Computed values

an isolated pair of neutral Si and Bi atoms, lowest electronic state found by scalar-relativistic r2SCAN → highest occupied orbital energy (1.2 Å apart) -3.89 eV, highest occupied orbital energy (1.3 Å apart) -4.19 eV, highest occupied orbital energy (1.4 Å apart) -4.53 eV, highest occupied orbital energy (1.5 Å apart) -4.89 eV, highest occupied orbital energy (1.6 Å apart) -5.24 eV, highest occupied orbital energy (1.8 Å apart) -5.83 eV
pair of neutral Cr and Br atoms in vacuum, lowest electronic state found by scalar-relativistic r2SCAN → highest occupied orbital energy (0.25 Å apart) -2.48 eV, highest occupied orbital energy (0.3 Å apart) -3.78 eV, highest occupied orbital energy (0.35 Å apart) -2.62 eV, highest occupied orbital energy (0.4 Å apart) -2.49 eV, highest occupied orbital energy (0.45 Å apart) -2.30 eV, highest occupied orbital energy (0.5 Å apart) -2.20 eV
an isolated pair of neutral Mo and Os atoms, lowest electronic state found by scalar-relativistic r2SCAN → highest occupied orbital energy (1.4 Å apart) -3.67 eV, highest occupied orbital energy (1.5 Å apart) -3.73 eV, highest occupied orbital energy (1.6 Å apart) -3.80 eV, highest occupied orbital energy (1.8 Å apart) -3.99 eV, highest occupied orbital energy (2 Å apart) -4.09 eV
pair of neutral Nb and In atoms in vacuum, lowest electronic state found by scalar-relativistic r2SCAN → highest occupied orbital energy (0.35 Å apart) -4.71 eV, highest occupied orbital energy (0.4 Å apart) -3.54 eV, highest occupied orbital energy (0.45 Å apart) -3.77 eV, highest occupied orbital energy (0.5 Å apart) -4.94 eV, highest occupied orbital energy (0.6 Å apart) -3.73 eV, highest occupied orbital energy (0.7 Å apart) -3.80 eV
pair of neutral F and Sb atoms in vacuum, lowest electronic state found by scalar-relativistic r2SCAN → highest occupied orbital energy (0.2 Å apart) -7.83 eV, highest occupied orbital energy (0.25 Å apart) -7.64 eV, highest occupied orbital energy (0.3 Å apart) -7.25 eV, highest occupied orbital energy (0.35 Å apart) -6.20 eV, highest occupied orbital energy (0.4 Å apart) -4.61 eV, highest occupied orbital energy (0.45 Å apart) -3.50 eV
pair of neutral I and Ba atoms in vacuum, lowest electronic state found by scalar-relativistic r2SCAN → highest occupied orbital energy (0.8 Å apart) -3.96 eV, highest occupied orbital energy (0.9 Å apart) -3.32 eV, highest occupied orbital energy (1 Å apart) -3.13 eV, highest occupied orbital energy (1.1 Å apart) -2.75 eV, highest occupied orbital energy (1.2 Å apart) -1.89 eV, highest occupied orbital energy (1.3 Å apart) -2.69 eV
pair of neutral Rb and Os atoms in vacuum, lowest electronic state found by scalar-relativistic r2SCAN → highest occupied orbital energy (0.8 Å apart) -4.12 eV, highest occupied orbital energy (0.9 Å apart) -5.69 eV, highest occupied orbital energy (1 Å apart) -5.29 eV, highest occupied orbital energy (1.1 Å apart) -4.94 eV, highest occupied orbital energy (1.2 Å apart) -4.72 eV, highest occupied orbital energy (1.3 Å apart) -4.57 eV
pair of neutral Li and Au atoms in vacuum, lowest electronic state found by scalar-relativistic r2SCAN → highest occupied orbital energy (0.125 Å apart) -3.97 eV, highest occupied orbital energy (0.15 Å apart) -3.92 eV, highest occupied orbital energy (0.2 Å apart) -3.87 eV, highest occupied orbital energy (0.25 Å apart) -3.83 eV, highest occupied orbital energy (0.3 Å apart) -3.74 eV, highest occupied orbital energy (0.35 Å apart) -3.71 eV
pair of neutral W and Pt atoms in vacuum, lowest electronic state found by scalar-relativistic r2SCAN → highest occupied orbital energy (1.6 Å apart) -3.92 eV, highest occupied orbital energy (1.8 Å apart) -4.12 eV, highest occupied orbital energy (2 Å apart) -3.92 eV, highest occupied orbital energy (2.2 Å apart) -4.35 eV
an isolated pair of neutral Be and Sn atoms, lowest electronic state found by scalar-relativistic r2SCAN → highest occupied orbital energy (0.9 Å apart) -5.52 eV, highest occupied orbital energy (1 Å apart) -5.48 eV, highest occupied orbital energy (1.1 Å apart) -5.37 eV, highest occupied orbital energy (1.2 Å apart) -5.20 eV, highest occupied orbital energy (1.3 Å apart) -5.00 eV, highest occupied orbital energy (1.4 Å apart) -4.79 eV
an isolated pair of neutral Cl and Pd atoms, lowest electronic state found by scalar-relativistic r2SCAN → highest occupied orbital energy (0.25 Å apart) -6.71 eV, highest occupied orbital energy (0.3 Å apart) -5.72 eV, highest occupied orbital energy (0.35 Å apart) -7.40 eV, highest occupied orbital energy (0.4 Å apart) -5.71 eV, highest occupied orbital energy (0.45 Å apart) -4.78 eV, highest occupied orbital energy (0.5 Å apart) -3.85 eV
pair of neutral Be and Ta atoms in vacuum, lowest electronic state found by scalar-relativistic r2SCAN → highest occupied orbital energy (1 Å apart) -3.53 eV, highest occupied orbital energy (1.1 Å apart) -3.66 eV, highest occupied orbital energy (1.2 Å apart) -3.82 eV, highest occupied orbital energy (1.3 Å apart) -3.95 eV, highest occupied orbital energy (1.4 Å apart) -4.11 eV, highest occupied orbital energy (1.5 Å apart) -4.16 eV
pair of neutral Kr and Sr atoms in vacuum, lowest electronic state found by scalar-relativistic r2SCAN → highest occupied orbital energy (0.3 Å apart) -1.87 eV, highest occupied orbital energy (0.35 Å apart) -4.56 eV, highest occupied orbital energy (0.4 Å apart) -4.44 eV, highest occupied orbital energy (0.45 Å apart) -4.06 eV, highest occupied orbital energy (0.5 Å apart) -3.45 eV, highest occupied orbital energy (0.6 Å apart) -4.36 eV
an isolated pair of neutral Zr and Xe atoms, lowest electronic state found by scalar-relativistic r2SCAN → highest occupied orbital energy (1.4 Å apart) -3.55 eV, highest occupied orbital energy (1.5 Å apart) -3.77 eV, highest occupied orbital energy (1.6 Å apart) -3.29 eV, highest occupied orbital energy (1.8 Å apart) -3.08 eV, highest occupied orbital energy (2 Å apart) -3.17 eV, highest occupied orbital energy (2.2 Å apart) -2.87 eV
an isolated pair of neutral Ne and Fe atoms, lowest electronic state found by scalar-relativistic r2SCAN → highest occupied orbital energy (1.6 Å apart) -4.32 eV, highest occupied orbital energy (1.8 Å apart) -4.20 eV, highest occupied orbital energy (2 Å apart) -4.17 eV, highest occupied orbital energy (2.2 Å apart) -4.19 eV, highest occupied orbital energy (2.4 Å apart) -4.24 eV, highest occupied orbital energy (2.6 Å apart) -4.31 eV
an isolated pair of neutral Al and Sn atoms, lowest electronic state found by scalar-relativistic r2SCAN → highest occupied orbital energy (0.6 Å apart) -2.46 eV, highest occupied orbital energy (0.7 Å apart) -5.08 eV, highest occupied orbital energy (0.8 Å apart) -7.00 eV, highest occupied orbital energy (0.9 Å apart) -6.52 eV, highest occupied orbital energy (1 Å apart) -6.15 eV, highest occupied orbital energy (1.1 Å apart) -6.10 eV
pair of neutral Be and Rb atoms in vacuum, lowest electronic state found by scalar-relativistic r2SCAN → highest occupied orbital energy (0.8 Å apart) -2.86 eV, highest occupied orbital energy (0.9 Å apart) -3.64 eV, highest occupied orbital energy (1 Å apart) -3.53 eV, highest occupied orbital energy (1.1 Å apart) -2.77 eV, highest occupied orbital energy (1.2 Å apart) -2.81 eV, highest occupied orbital energy (1.3 Å apart) -2.85 eV
pair of neutral C and Cd atoms in vacuum, lowest electronic state found by scalar-relativistic r2SCAN → highest occupied orbital energy (0.45 Å apart) -5.18 eV, highest occupied orbital energy (0.5 Å apart) -4.57 eV, highest occupied orbital energy (0.6 Å apart) -5.67 eV, highest occupied orbital energy (0.7 Å apart) -5.64 eV, highest occupied orbital energy (0.8 Å apart) -5.74 eV, highest occupied orbital energy (0.9 Å apart) -5.90 eV
pair of neutral Li and Te atoms in vacuum, lowest electronic state found by scalar-relativistic r2SCAN → highest occupied orbital energy (1.4 Å apart) -5.44 eV, highest occupied orbital energy (1.5 Å apart) -5.79 eV, highest occupied orbital energy (1.6 Å apart) -5.59 eV, highest occupied orbital energy (1.8 Å apart) -5.26 eV, highest occupied orbital energy (2 Å apart) -4.88 eV
pair of neutral B and Ti atoms in vacuum, lowest electronic state found by scalar-relativistic r2SCAN → highest occupied orbital energy (0.8 Å apart) -1.46 eV, highest occupied orbital energy (0.9 Å apart) -1.80 eV, highest occupied orbital energy (1 Å apart) -3.32 eV, highest occupied orbital energy (1.1 Å apart) -3.82 eV, highest occupied orbital energy (1.2 Å apart) -4.14 eV, highest occupied orbital energy (1.3 Å apart) -4.07 eV
an isolated pair of neutral Ca and Ag atoms, lowest electronic state found by scalar-relativistic r2SCAN → highest occupied orbital energy (1.2 Å apart) -2.88 eV, highest occupied orbital energy (1.3 Å apart) -2.82 eV, highest occupied orbital energy (1.4 Å apart) -2.73 eV, highest occupied orbital energy (1.5 Å apart) -2.64 eV, highest occupied orbital energy (1.6 Å apart) -3.01 eV, highest occupied orbital energy (1.8 Å apart) -3.10 eV
an isolated pair of neutral Ti and Hf atoms, lowest electronic state found by scalar-relativistic r2SCAN → highest occupied orbital energy (0.3 Å apart) -5.53 eV, highest occupied orbital energy (0.35 Å apart) -6.42 eV, highest occupied orbital energy (0.4 Å apart) -6.16 eV, highest occupied orbital energy (0.45 Å apart) -6.06 eV, highest occupied orbital energy (0.5 Å apart) -5.91 eV, highest occupied orbital energy (0.6 Å apart) -5.68 eV
pair of neutral S and Mo atoms in vacuum, lowest electronic state found by scalar-relativistic r2SCAN → highest occupied orbital energy (0.2 Å apart) -5.31 eV, highest occupied orbital energy (0.25 Å apart) -5.27 eV, highest occupied orbital energy (0.3 Å apart) -5.07 eV, highest occupied orbital energy (0.35 Å apart) -4.61 eV, highest occupied orbital energy (0.4 Å apart) -3.87 eV, highest occupied orbital energy (0.45 Å apart) -3.84 eV
an isolated pair of neutral H and Cu atoms, lowest electronic state found by scalar-relativistic r2SCAN → highest occupied orbital energy (0.25 Å apart) -5.99 eV, highest occupied orbital energy (0.3 Å apart) -6.03 eV, highest occupied orbital energy (0.35 Å apart) -6.09 eV, highest occupied orbital energy (0.4 Å apart) -6.14 eV, highest occupied orbital energy (0.45 Å apart) -6.19 eV, highest occupied orbital energy (0.5 Å apart) -6.22 eV